First-principles data

Task: estimate the r²SCAN result for H1 Mg1 Rh3 in Pm-3m.
Answer: bulk modulus B 195 GPa

Task: estimate the r²SCAN result for B20 RhSn.
Answer: bulk modulus B 160 GPa

Q: What does r²SCAN give for Mg1 Mn1 Te2 in P-4m2?
A: The bulk modulus B is 39 GPa.

Task: estimate the r2SCAN+rVV10 result for Bi1 Pr1 Se2 in R-3m.
Answer: bulk modulus B 44 GPa

Q: What does r2SCAN+rVV10 give for Hg1 Pm4 S2 in Cmcm?
A: The bulk modulus B is 75 GPa.

Task: estimate the r²SCAN result for Cu3 Fe1 S4 in I-42m.
Answer: bulk modulus B 85 GPa

Q: What does r²SCAN give for Fe1 V3 in Pm-3n?
A: The bulk modulus B is 184 GPa.

Q: What does r²SCAN give for Lu2 O6 U1 in P321?
A: The bulk modulus B is 140 GPa.